Simulation summary

perovskite EuMnO3 by r²SCAN+U => plasma frequency 1.63 eV, Fermi velocity v_F (rms) 1.01 ×10⁵ m/s, figure of merit ρ_0λ 27.1 ×10⁻¹⁶ Ω m², minimum unscreened plasma frequency 1.54 eV, maximum Drude plasma frequency 1.69 eV, ρλ along the most favorable axis 26.6 ×10⁻¹⁶ Ω m²